YCrNbO6 [Pna21] / r2SCAN+U / density: 5.31 g/cm³ / energy above competing phases: 59 meV/atom
copper(I) borate (Cu3BO3) [No. 12] / r2SCAN+rVV10 / density: 4.39 g/cm³ / cohesive energy: 5.02 eV/atom
Cu2Mg3O5 [C2] / r2SCAN+U / density: 4.91 g/cm³ / energy above competing phases: 37 meV/atom
strontium indium zirconium nitride (SrIn2ZrN4) [No. 164] / DFT (r2SCAN) / density: 6.41 g/cm³ / energy above competing phases: 70 meV/atom / cohesive energy: 4.70 eV/atom
copper hafnium ruthenium sulfide (Cu2HfRuS5) [No. 82] / r2SCAN+rVV10 / density: 5.92 g/cm³ / energy above competing phases: 78 meV/atom / cohesive energy: 4.96 eV/atom / states at Fermi level: 0.40 per eV per atom
Al3O3N [R-3m] / DFT (r2SCAN) / density: 3.74 g/cm³ / energy above competing phases: 57 meV/atom / cohesive energy: 6.21 eV/atom; vs lab value: Al3O3N (cubic, Fd-3m): density 3.78 g/cm³ (calculated from lattice parameter)
Hf2TeO6 [No. 14] / r2SCAN+rVV10 / density: 8.60 g/cm³ / energy above competing phases: 24 meV/atom / cohesive energy: 6.60 eV/atom
AgCu2PO4 [No. 1] / r2SCAN+rVV10 / density: 5.90 g/cm³ / energy above competing phases: 43 meV/atom / cohesive energy: 4.64 eV/atom / states at Fermi level: 0.10 per eV per atom
CuHf2O5 [P-1] / DFT (r2SCAN) / density: 8.25 g/cm³ / energy above competing phases: 208 meV/atom / cohesive energy: 6.69 eV/atom
Cu5C2S [No. 1], nonmagnetic calculation / DFT (r2SCAN) / density: 6.00 g/cm³ / cohesive energy: 4.70 eV/atom / states at Fermi level: 0.15 per eV per atom
molybdenum carbide (Mo4C) [No. 14] / DFT (r2SCAN) / density: 9.56 g/cm³ / energy above competing phases: 47 meV/atom / cohesive energy: 6.06 eV/atom / states at Fermi level: 0.55 per eV per atom
palladium hafnium tantalum selenide (Pd2HfTaSe6) [No. 12] / r2SCAN+rVV10 / density: 7.46 g/cm³ / energy above competing phases: 70 meV/atom / cohesive energy: 4.87 eV/atom / states at Fermi level: 0.08 per eV per atom
zinc indium gallium nitride (Zn3InGaN4) [No. 186] / DFT (r2SCAN) / density: 6.43 g/cm³ / energy above competing phases: 85 meV/atom / cohesive energy: 3.30 eV/atom / states at Fermi level: 0.00 per eV per atom
Y-Ta-Co compound YTa2Co9 [No. 166], nonmagnetic calculation / DFT (r2SCAN) / density: 10.94 g/cm³ / cohesive energy: 5.14 eV/atom / states at Fermi level: 1.267 per eV per atom
gallium hafnium nitride (GaHfN2) [No. 194] / DFT (r2SCAN) / density: 7.44 g/cm³ / energy above competing phases: 272 meV/atom / cohesive energy: 5.73 eV/atom
MnGaSi [Fdd2] / DFT (r2SCAN) / density: 6.58 g/cm³ / energy above competing phases: 145 meV/atom / cohesive energy: 3.66 eV/atom